{"compound": "GaN(10-10), with one NH2 on each top Ga and one H on each top N", "system": "Br atom (no bond to the surface; accepting 5 H bonds from N) of reacted HBr (split into Br (with no bond to the surface) and H (on N)), coverage 1.01 per nm²", "method": "HSE06 ΔSCF on r²SCAN+rVV10 geometries", "remark": "not checked against measurements; other products may be lower", "Br 3d5/2 core-electron binding energy shift (ΔCEBE) relative to Br bound to H in an isolated HBr molecule [eV]": -5.54}
{"compound": "zincblende InP", "system": "(Si_In + V_In) complex, charge -1, C1 symmetry", "method": "RPBE at r²SCAN's lattice", "⟨d(Si–P)⟩ (defect Si, 4 neighbors, 64-site cell, 1 k-point) [Å]": 2.311}
{"compound": "cubic Y2O3", "system": "(Al_Y + Si_Y) complex, in its lowest form at each charge", "method": "HSE06", "remark": "not checked against measurements", "trace of the relaxation volume tensor for q = -1, EF at the VBM [Å3]": -7.8, "relaxation volume at charge -1, Fermi level at the bottom of the conduction band [Å3]": -12.4, "lowest (most negative or least positive) strain derivative of the formation energy among defect orientations, (001) biaxial tension, charge state -1, Fermi level at the valence band maximum [meV/%]": 44, "maximum dE_f/dε over defect orientations for biaxial tensile strain in the (001) plane, q = -1, EF at the VBM [meV/%]": 96, "dE_f/dε for uniaxial stress ∥ [110] (ε > 0 in tension, q = -1, EF = E_VBM, min. over orientations) [meV/%]": -2, "maximum strain derivative of the defect formation energy over orientations, uniaxial tension along [110], charge state -1, Fermi level at the VBM [meV/%]": 68}
{"compound": "bond scission of adsorbed CH3CH that gives CH3C* and H* on iridium (100)", "method": "r²SCAN+rVV10//rev-vdW-DF2", "remark": "not checked against measurements", "energy change of the surface reaction, each species adsorbed on its own [eV]": -0.95}